Calculated properties

Q: What does r2SCAN+rVV10 give for Rb2Pa2Te5 (space group Cmce)?
A: The atomic volume is 35.5 A^3/atom.